First-principles data

## Co₉FeCr₂N₃ (P3̄m1)
MS-B86bl results
volume per atom: 10.5 Å3/atom

## InCoTiTa (P4mm)
PET-OMat-S (machine-learned potential) results
lowest Γ-point phonon frequency excluding acoustic modes (imaginary reported as negative): 84.32 cm⁻¹

## SnNi₂Ba₂ (C2/c)
HISS results
electronic DOS in a window of about ±0.2 eV centered on the Fermi energy: 0.559 states/eV per atom

## Ga₂Bi₂BaO₇ (R32)
MACE-MPA-0 (machine-learned potential) results
lowest Γ-point phonon frequency excluding acoustic modes (imaginary reported as negative): -94.49 cm⁻¹

## Ba2MnP2O8 (C2/m), -0.8% biaxial strain in the (001) plane
GAM results
maximum local spin moment: 4.536 Bohr magnetons

## Al₂IrCo (I4/mmm), on the lattice of CoNiAl2
PBEsol+DMFT results
max. long-lived d moment (PM state): 0.185 Bohr magnetons
maximum instantaneous local moment of a d shell: 1.315 Bohr magnetons
quasiparticle mass enhancement: 1.325

## Ti₂Si₅C₇ (R3m)
PBEsol results
formation enthalpy: -0.15 eV atom⁻¹

## ordered GaTe₀.₂₅S₀.₇₅ (C2/m), P1 order with 50% unlike pairs
SevenNet-0+D3(BJ) (machine-learned potential) results
volume per atom: 23.6 Å3/atom

## ZrAu₂K₂Te₄ (C222)
HSE06 results
volume per atom: 32.9 Å3/atom

## CuRb₅As₂ (R3̄m), on the lattice of Cs5CuAs2
HSE06 results
mean nearest-neighbor separation: 3.223 Å
mean first-shell distance at the Rb site: 4.043 Å

## Ga₂BaB₂Se₇ (R32)
HSE06 results
formation enthalpy: -0.61 eV atom⁻¹

## VHfO₄ (C2/m), +0.8% biaxial strain in the (001) plane
PBEsol results
remark: doubtful: the gap is so narrow that the bands may be inverted
directional harmonic mean hole mass ⟨1/m_h*⟩⁻¹: 4.670 m_0